Calculated properties

Hf2Pb2CGe3 in Pmm2 by optB86b-vdW -> electronic density of states near the Fermi level (within about 0.2 eV) 0.603 states/eV per atom
KGaSiS₄ in I4̄ by LDA -> θ_D^el 284.5 K